Simulation summary

Crystal, Theory, Remark, Formation energy (E_form) [eV]
three-coordinated O vacancy next to a pair of La dopants in HfO₂ (Δμ(O) = −2 eV), "r2SCAN (Freysoldt)", Fermi level 2 eV below the conduction edge, 3.59